{"formula": "Au₄Cd₃Zn", "sg": "Cmmm", "xc": "G0W0 from r²SCAN", "lifetime of electrons at 2 eV by G0W0 [fs]": 20.5, "inelastic mean free path of electrons at 2 eV by G0W0 [nm]": 25.3, "inelastic mean free path of electrons at 5 eV by G0W0 [nm]": 4.9, "lifetime of holes at 2 eV by G0W0 [fs]": 14.4, "inelastic mean free path of holes at 2 eV by G0W0 [nm]": 16.7}
{"formula": "Hf3Sn", "sg": "P63/mmc", "case": "start: r²SCAN", "xc": "G0W0 from r²SCAN", "lifetime of electrons at 2 eV by G0W0 [fs]": 4.1, "inelastic mean free path of electrons at 2 eV by G0W0 [nm]": 1.7, "lifetime of holes at 2 eV by G0W0 [fs]": 3.6, "inelastic mean free path of holes at 2 eV by G0W0 [nm]": 1.2, "inelastic mean free path of electrons at 5 eV by G0W0 [nm]": 0.4}
{"formula": "Hf5Te4", "sg": "I4/m", "xc": "G0W0 from r²SCAN", "lifetime of electrons at 2 eV by G0W0 [fs]": 6.5, "inelastic mean free path of electrons at 2 eV by G0W0 [nm]": 2.1, "inelastic mean free path of electrons at 5 eV by G0W0 [nm]": 0.5, "lifetime of holes at 2 eV by G0W0 [fs]": 4.3, "inelastic mean free path of holes at 2 eV by G0W0 [nm]": 1.1}
{"formula": "IrPt₂Se₄", "sg": "R3̄m", "case": "start: r²SCAN", "xc": "G0W0 from r²SCAN", "lifetime of electrons at 2 eV by G0W0 [fs]": 6.8, "inelastic mean free path of electrons at 2 eV by G0W0 [nm]": 2.2, "lifetime of holes at 2 eV by G0W0 [fs]": 4.3, "inelastic mean free path of holes at 2 eV by G0W0 [nm]": 1.0, "inelastic mean free path of electrons at 5 eV by G0W0 [nm]": 1.0}
{"formula": "diplatinum silicide", "sg": "I4/mmm", "xc": "G0W0 from r²SCAN", "lifetime of electrons at 2 eV by G0W0 [fs]": 9.4, "inelastic mean free path of electrons at 2 eV by G0W0 [nm]": 11.0, "inelastic mean free path of electrons at 5 eV by G0W0 [nm]": 2.3, "lifetime of holes at 2 eV by G0W0 [fs]": 14.3, "inelastic mean free path of holes at 2 eV by G0W0 [nm]": 9.7}
{"formula": "GeSi₇Ta₄", "sg": "P3₂12", "xc": "G0W0 from r²SCAN", "lifetime of electrons at 2 eV by G0W0 [fs]": 17.4, "inelastic mean free path of electrons at 2 eV by G0W0 [nm]": 5.0, "inelastic mean free path of electrons at 5 eV by G0W0 [nm]": 1.0, "lifetime of holes at 2 eV by G0W0 [fs]": 15.3, "inelastic mean free path of holes at 2 eV by G0W0 [nm]": 3.9}
{"formula": "Bi₂LiMg₂", "sg": "P3̄m1", "xc": "G0W0 from r²SCAN", "lifetime of electrons at 2 eV by G0W0 [fs]": 22.8, "inelastic mean free path of electrons at 2 eV by G0W0 [nm]": 11.0, "inelastic mean free path of electrons at 5 eV by G0W0 [nm]": 1.7, "lifetime of holes at 2 eV by G0W0 [fs]": 1.5, "inelastic mean free path of holes at 2 eV by G0W0 [nm]": 1.0}
{"formula": "Cd2Sn2Sb3", "sg": "R-3m", "case": "start: r²SCAN", "xc": "G0W0 from r²SCAN", "lifetime of electrons at 2 eV by G0W0 [fs]": 10.5, "inelastic mean free path of electrons at 2 eV by G0W0 [nm]": 7.2, "lifetime of holes at 2 eV by G0W0 [fs]": 5.3, "inelastic mean free path of holes at 2 eV by G0W0 [nm]": 3.9, "inelastic mean free path of electrons at 5 eV by G0W0 [nm]": 2.4}